{"formula": "Ba2CrKO12Ru2SrTi", "sg": "P2_1/m, monoclinic", "xc": "r2SCAN", "density [g/cm³]": 5.75, "energy above competing phases [meV/atom]": 32, "cohesive energy [eV/atom]": 5.50}
{"formula": "MgSe", "sg": "I-43m", "measured": "MgSe (cubic): density 4.2 g/cm³; MgSe (phase not stated): cohesive energy 662 kJ/mol (heats of formation)", "xc": "r2SCAN+rVV10", "density [g/cm³]": 2.62, "energy above competing phases [meV/atom]": 175, "cohesive energy [eV/atom]": 3.56}
{"formula": "L-SbOF", "sg": "Pnma", "xc": "HSE06", "theoretical band gap [eV]": 4.3}
{"formula": "Sr3Y2Si3", "sg": "P21/c", "xc": "r2SCAN", "formation energy [eV per atom]": -0.6}
{"formula": "Be4CCaN2", "sg": "P-3m1, trigonal", "xc": "HSE06", "theoretical least direct gap [eV]": 1.62}
{"formula": "delta-TiH2", "sg": "Fm-3m", "case": "(110) surface", "xc": "r2SCAN", "surface energy [J/m²]": 1.6}
{"formula": "Cs-Na-Y-Bi compound CsNa2YBi2", "sg": "Pmmn, orthorhombic", "xc": "r2SCAN", "theoretical least direct gap [eV]": 1.41}
{"formula": "B3HO5", "sg": "P2_1, monoclinic", "xc": "r2SCAN", "bulk modulus [GPa]": 159}
{"formula": "Mn3Ir", "sg": "P63/mmc", "xc": "r2SCAN", "formation energy [eV per atom]": -0.3}
{"formula": "yttrium niobium palladium selenide YNbPd2Se5", "sg": "P4/mmm, tetragonal", "xc": "r2SCAN+rVV10", "volume [Å³ per atom]": 20}
{"formula": "AlGa2SbTe6", "sg": "R-3m, rhombohedral", "xc": "r2SCAN+rVV10", "volume [Å³ per atom]": 29}
{"formula": "Co-Ni-Cu compound CoNi2Cu2", "sg": "R-3m, rhombohedral", "xc": "r2SCAN", "lowest optical vibration at Γ [cm⁻¹]": 79, "highest vibration at Γ, without the longitudinal shift [cm⁻¹]": 291}
{"formula": "zirconium silicide ZrSi3", "sg": "Cmcm, orthorhombic", "xc": "r2SCAN", "volume [Å³ per atom]": 17}
{"formula": "palladium tin germanide Pd6Sn2Ge", "sg": "P-62m, hexagonal", "xc": "r2SCAN", "bulk modulus [GPa]": 151}
{"formula": "Be32C26Mg2Ta7V2", "sg": "R3m, rhombohedral", "xc": "r2SCAN", "density [g/cm³]": 5.96, "energy above competing phases [meV/atom]": 41, "cohesive energy [eV/atom]": 5.96, "states at Fermi level [per eV per atom]": 0.07}
{"formula": "AlO5ScSi", "sg": "P-1, triclinic", "xc": "r2SCAN", "density [g/cm³]": 3.46, "energy above competing phases [meV/atom]": 60, "cohesive energy [eV/atom]": 6.65}